Calculated properties

Formula  Space group  Case  Functional  Remark  Surface energy γ [J/m^2]
A15 Mo3Sn  Pm-3n  (310) surface  r²SCAN+rVV10  -  2.7
IrPS(210) surface  P213, No. 198  -  DFT-r2SCAN  -  2.0
alacranite (As8S9)  -  (11-1) face  r²SCAN+rVV10  -  0.1
LiSiB(110) surface  F-43m, No. 216  -  r²SCAN+rVV10  -  1.9
Ag16Mg7SnGe8O32(101) surface  I-4, No. 82  -  DFT-r2SCAN  -  0.7
La3AuO(301) surface  Pnma, No. 62  -  DFT-r2SCAN  -  0.9
Sc2Zn16Ge(11-20) surface  R3m, No. 160  -  DFT-r2SCAN  -  1.0
ordered Zr0.75Ti0.25O2(101) surface  P-1, No. 2  -  DFT-r2SCAN  -  1.2
W2Al3Ge(110) surface  C2, No. 5  -  DFT-r2SCAN  -  2.0
LuIn7Se20(001) surface  Cm, No. 8  -  r²SCAN+rVV10  -  0.2
Zr5Sn2C3  R-3m  (10-11) surface  DFT-r2SCAN  -  1.9
Nb5Ge4(111) surface  Pnma, No. 62  -  DFT-r2SCAN  -  1.5
Sc2NiSi3(001) surface  Pmmn, No. 59  no spin  DFT-r2SCAN  -  1.3
Nd3Ni3Bi4(110) surface  I-43d, No. 220  no spin  DFT-r2SCAN  -  0.9
Li2SrMg10(011) surface  Fmmm, No. 69  -  DFT-r2SCAN  -  0.7
Ti3Pd(100) surface  Pm-3n, No. 223  -  DFT-r2SCAN  -  2.1
Cu16AlB15Se32(110) surface  I-4, No. 82  -  DFT-r2SCAN  -  0.3
Ca2YSbO6(10-1) surface  P21/c, No. 14  -  DFT-r2SCAN  -  1.4
ScZr3Sb2(112) surface  P4mm, No. 99  -  DFT-r2SCAN  -  1.4
Ba2CdSb2(021) surface  Cmc21, No. 36  -  r²SCAN+rVV10  may be polar  0.7
NaIrO3  Cmcm  (011) surface  DFT-r2SCAN  -  0.9
Zr3TaO  Pm-3m  (110) surface  DFT-r2SCAN  -  2.0
CeAsS(100) surface  Pnma, No. 62  -  r²SCAN+rVV10  -  0.7
CdGaBO4(121) surface  I-4, No. 82  -  DFT-r2SCAN  may be polar  1.2